{"formula": "clean (0001) facet of Co", "case": "bis(cyclopentadienyl)cobalt adsorbed on a full inhibitor layer of acetylacetone (enol) (bound by Hacac → C5H7O2* + ½ H2; 2.7 per nm²), less one molecule per cell,, 1.47 nm² cell", "xc": "r²SCAN+rVV10", "remark": "not checked against measurements", "molecular adsorption energy (negative if bound) [eV]": -1.05}
{"formula": "methylated amorphous SiO2 (a model of SiOCH), with 2.8 Si-CH3 and 1.4 OH per nm²", "case": "tricarbonyl(trimethylenemethane)ruthenium adsorbed on a full inhibitor layer of butyltrihydroxysilane (bound by Si(nBu)(OH)3 → SiC4H11O3* + H*; 2.8 per nm²), less one molecule per cell,, 1.45 nm² cell", "xc": "r²SCAN+rVV10", "remark": "not checked against measurements; one patch of a glass that a learned potential made; the slab may have a lower form", "molecular adsorption energy (negative if bound) [eV]": -0.82}
{"formula": "bare WC(0001), ending in W", "case": "MoOCl4 adsorbed, 0.88 nm² cell", "xc": "r²SCAN+rVV10", "remark": "not checked against measurements", "molecular adsorption energy (negative if bound) [eV]": -3.82}
{"formula": "bare TiN(100) surface", "case": "MoCl5 adsorbed on a full inhibitor layer of hexafluoroacetylacetone (enol) (bound by Hhfac → C5HO2F6* + ½ H2; 2.8 per nm²), less one molecule per cell,, 1.78 nm² cell", "xc": "r²SCAN+rVV10", "remark": "not checked against measurements; its electronic state is in doubt", "molecular adsorption energy (negative if bound) [eV]": -4.69}